Sc3Hf2TaIr6 (Cmmm) was studied in BEEF-vdW, where its electronic density of states near the Fermi level (within about 0.4 eV) equals 0.697 states/eV per atom.